Computed values

At the DFT-PBEsol level, KLaRu2O6 (space group Amm2) (+4.5% biaxial strain in the (001) plane, other dimensions held) (remark: without LO-TO splitting) shows a highest phonon wavenumber at q = 0 (without LO–TO splitting) of 614 1/cm.